{"formula": "first transition state for Si-N bond cleavage by F⁻ in the SiCN cluster model Si(NH2)3-NHSi(CH3)3 in water", "case": "3 further explicit waters, etchant at 1 mol/L, associative path; at this point: Si-F forms", "xc": "B3LYP-D4/C-PCM", "internuclear distance of the scissile Si–N bond to the leaving group [Å]": 1.727, "imaginary frequency magnitude [cm⁻¹]": 147, "d(Si–F) of the forming bond [Å]": 2.293, "angle between the incoming and leaving groups at the reaction center [°]": 81}